Rb2NiScF6 (space group I4/mmm) / r2SCAN+U (remark: the magnetic order is undecided) / site magnetic moment (max.) 0.98 μB / μ_0M_s 0.00 T / ferromagnetic stabilization energy relative to the lowest competing magnetic order 0.0 meV per magnetic atom
MnPdAs (space group Pnma) / r2SCAN / site magnetic moment (max.) 4.08 μB / μ_0M_s 0.97 T / abs((N_↑ − N_↓)/(N_↑ + N_↓)) at E_F 89 % / ferromagnetic stabilization energy relative to the lowest competing magnetic order 35 meV per magnetic atom
Fr3Ni2Cl7 (space group Cmmm) / r2SCAN+U / site magnetic moment (max.) 1.67 μB / μ_0M_s 0.00 T / ferromagnetic stabilization energy relative to the lowest competing magnetic order -3 meV per magnetic atom
Fe2O3(OH) (space group P1) / r2SCAN+U / site magnetic moment (max.) 3.88 μB / μ_0M_s 0.04 T / abs((N_↑ − N_↓)/(N_↑ + N_↓)) at E_F 32 % / ferromagnetic stabilization energy relative to the lowest competing magnetic order -92 meV per magnetic atom
Co2CrSbO6 (space group R3) / r2SCAN+U / site magnetic moment (max.) 2.59 μB / μ_0M_s 0.33 T / ferromagnetic stabilization energy relative to the lowest competing magnetic order -37 meV per magnetic atom
CsMnF4 (space group P4/mbm) / r2SCAN+U / site magnetic moment (max.) 3.30 μB / μ_0M_s 0.46 T / ferromagnetic stabilization energy relative to the lowest competing magnetic order 0.0 meV per magnetic atom [observed: CsMnF4 (phase not stated): ordered moment 4.04 μB (powder, for Mn, neutron diffraction)]
cubic Laves phase GdMg2 / r2SCAN / site magnetic moment (max.) 7.66 μB / μ_0M_s 0.00 T / abs((N_↑ − N_↓)/(N_↑ + N_↓)) at E_F 0.0 % / ferromagnetic stabilization energy relative to the lowest competing magnetic order -12 meV per magnetic atom
YFeC (space group P42/mmc) / r2SCAN / site magnetic moment (max.) 2.14 μB / μ_0M_s 0.00 T / abs((N_↑ − N_↓)/(N_↑ + N_↓)) at E_F 0.0 % / ferromagnetic stabilization energy relative to the lowest competing magnetic order -209 meV per magnetic atom